Simulation summary

1. Zr2TaNbSe4Te4 in C2/m: rVV10 formation energy from the elements -0.81 eV atom⁻¹
2. MnCu₂Ga in Fm-3m: BEEF-vdW (remark: doubtful: it includes the strain energy of another functional's geometry) formation energy from the elements -0.02 eV atom⁻¹
3. Nb₄AuAlC₂ in P-6m2: BEEF-vdW (remark: doubtful: it includes the strain energy of another functional's geometry) formation energy from the elements -0.49 eV atom⁻¹
4. Al2Te5 in Cmc21: r2SCAN+rVV10 formation energy from the elements -0.38 eV atom⁻¹
5. scheelite-type YVO₄: AM05 (remark: doubtful: it includes the strain energy of another functional's geometry) formation energy from the elements -2.99 eV atom⁻¹
6. LaScNiS₃ in P2₁/m: TM (remark: doubtful: it includes the strain energy of another functional's geometry) formation energy from the elements -1.80 eV atom⁻¹
7. Sc₆Bi₂SbSe₃ in C2/m: HSE06 formation energy from the elements -1.32 eV atom⁻¹
8. Si6Ge5C in P31m: r2SCAN formation energy from the elements 0.09 eV atom⁻¹
9. Mg₆SSe₅ in C2/m: HSE06 formation energy from the elements -1.43 eV atom⁻¹
10. CoPtSi in F-43m: PBEsol formation energy from the elements -0.57 eV atom⁻¹
11. TaRhCu₄ in F-43m: rev-vdW-DF2 formation energy from the elements -0.12 eV atom⁻¹
12. Sc4Hf4Co3IrCu4 in P-43m: PET-OMat-S (machine-learned potential) formation energy from the elements -0.37 eV atom⁻¹
13. Cr₂₃C₆ in Fm-3m: r2SCAN+rVV10 formation energy from the elements 0.08 eV atom⁻¹; vs observed: formation enthalpy -87.2 kcal/mol (298 K)
14. ordered WGe₀.₈Si₁.₂ in I4mm: PET-OMat-S (machine-learned potential) formation energy from the elements -0.14 eV atom⁻¹
15. ordered Sc₁.₅In₀.₅N in P6₃/mmc: PBEsol formation energy from the elements -1.58 eV atom⁻¹
16. BaSr5Ti4O14 in Cmmm: r2SCAN formation energy from the elements -3.43 eV atom⁻¹
17. Cd2Ge2PBi3 in C2: AM05 (remark: doubtful: it includes the strain energy of another functional's geometry) formation energy from the elements 0.15 eV atom⁻¹
18. La₃In₅ in Cmcm: mBEEF (remark: doubtful: it includes the strain energy of another functional's geometry) formation energy from the elements -0.67 eV atom⁻¹
19. Ba₃CaPd₂O₆ in C2: vdW-DF-cx formation energy from the elements -2.29 eV atom⁻¹
20. CsRb2In9 in I-4m2: PET-MAD-S 1.6 (machine-learned potential) formation energy from the elements -0.26 eV atom⁻¹
21. HfZrPd₂Ge₂ in Pmn2₁: optB88-vdW (remark: doubtful: it includes the strain energy of another functional's geometry) formation energy from the elements -0.84 eV atom⁻¹
22. Ba2AgSi in R3m: MACE-MPA-0 (machine-learned potential) formation energy from the elements -0.31 eV atom⁻¹
23. AlSb in P4₂/mnm: PBEsol+D3(BJ) (remark: doubtful: it includes the strain energy of another functional's geometry) formation energy from the elements 0.05 eV atom⁻¹; vs observed: AlSb (zincblende, F-43m): formation enthalpy -50.2 kJ/mol (300 K)
24. Y4Mn3Re3Ni2Si8 in I-42m: vdW-DF2 (remark: doubtful: it includes the strain energy of another functional's geometry) formation energy from the elements -0.42 eV atom⁻¹
25. TaNb₃Se₃S₃ in Pm: PBEsol formation energy from the elements -1.03 eV atom⁻¹
26. LaTiGe in P4/nmm: MACE-MPA-0 (machine-learned potential) formation energy from the elements -0.64 eV atom⁻¹
27. Ti₃W₂Zn in P4/mmm: rev-vdW-DF2 (remark: doubtful: it includes the strain energy of another functional's geometry) formation energy from the elements -0.06 eV atom⁻¹
28. Sc₂Ag₂C in R-3m: PET-OMAD-S (machine-learned potential) formation energy from the elements -0.31 eV atom⁻¹
29. RhNi₄Cu₄ in I4/mmm: WC (remark: doubtful: it includes the strain energy of another functional's geometry) formation energy from the elements 0.07 eV atom⁻¹
30. Fe2NiGa in F-43m: SevenNet-0 (machine-learned potential) formation energy from the elements -0.20 eV atom⁻¹
31. SrCaPt8B2 in P6/mmm: PBEsol formation energy from the elements -0.66 eV atom⁻¹
32. Nb₄C₅ in I4/m: r2SCAN formation energy from the elements -0.18 eV atom⁻¹